Computed values

Formula & Space group & Case & Theory & Volume [Å³/atom] \\
\hline
AlZnCuSe$_{3}$ & #8 & - & r2SCAN & 22.1 \\
Hf4Ti2SiGe3 & Amm2 & +1.2% uniaxial strain along [100] & MACE-MPA-0 (machine-learned potential) & 17.8 \\
TaNiSr$_{2}$O$_{6}$ & #225 & - & PBEsol & 11.9 \\
Al$_{3}$In$_{4}$Sb$_{7}$ & #160 & +1.5% (0001) biaxial strain & MACE-MPA-0 (machine-learned potential) & 34.1 \\
LuCu2Si & Cmcm & - & PET-OMAD-S (machine-learned potential) & 15.1 \\
TeI$_{4}$ & #141 & - & r²SCAN+D3(BJ) & 42.7 \\
Li3RhO4 & I4/mmm & - & PBEsol & 10.2 \\
Mn8Co10NiPd & I4/mmm & -1.2% biaxial strain in the (001) plane & PBEsol & 11.1 \\
In$_{6}$AuAg$_{2}$Ni$_{3}$Pd$_{3}$ & #146 & - & r²SCAN+rVV10 & 17.8 \\
Hg$_{2}$SnZn$_{3}$S$_{6}$ & #1 & uniaxially strained by -3.6% along [100] & PET-OMAD-S (machine-learned potential) & 22.8 \\
MoW$_{4}$Nb$_{3}$ & #123 & uniaxially strained by -3% along [110] & r2SCAN & 16.4 \\
Nb$_{2}$PtSe$_{6}$ & #12 & - & rev-vdW-DF2 & 21.8 \\
GaZnV & #194 & - & PET-OMat-S (machine-learned potential) & 14.5 \\
WNbV$_{10}$ & #12 & atomic ordering with Immm symmetry & PBEsol & 13.6 \\
Zn$_{3}$Ni$_{6}$V$_{2}$Ta & #65 & - & PBEsol & 11.9 \\
Ti5Rh3 & Im-3m & - & r2SCAN & 14.9 \\